## PdCoSe2 (space group R-3m)
PBEsol results
mean density of states in a window of roughly ±0.2 eV centred on EF: 0.899 states/eV per atom
mean Fermi velocity ⟨vF⟩: 2.422 10⁵ m/s